| compound | case | method | remark | log10 of the reactive sticking coefficient at 300 °C |
|---|---|---|---|---|
| RuCl2(CO)3(ads) → RuCl(CO)3(ads) + Cl(ads) on Ru(0001) at a Si precoverage of 11.8 nm⁻² | 1.02 nm² cell | harmonic transition-state theory on RPBE//rev-vdW-DF2 | the layer has a lower arrangement that the search missed; an earlier saddle may be higher; may be too fast, as any rise to the separated fragments isn't counted | 0.0 |